Simulation summary

Compound & Symmetry & System & Theory & Electron affinity [eV] \\
\hline
CIn2S & R3m, rhombohedral & (11-20) slab, t_film = 5.7 Å & DFT-PBEsol & 4.36 \\